Computed values

r2SCAN+rVV10 run on orthorhombic (Pca2_1) ZrO2(001) ferroelectric capacitor with Nb(110) electrodes at zero bias, 8 cation planes thick, bcc Nb strained to fit the film, abrupt single-domain model, polarization counted from cubic fluorite, at the interface that the polarization points away from (remark: not checked against measurements) finished: areal density of contacts between oxygen in the film and niobium in the electrode = 22.5 per nm², shortest distance from a film oxygen atom to an electrode niobium atom = 2.12 Å, mean contact distance d(O_film–Nb_electrode) = 2.23 Å, areal density of contacts between zirconium in the film and niobium in the electrode = 26.3 per nm², shortest distance from a film zirconium atom to an electrode niobium atom = 2.93 Å, mean contact distance d(Zr_film–Nb_electrode) = 3.47 Å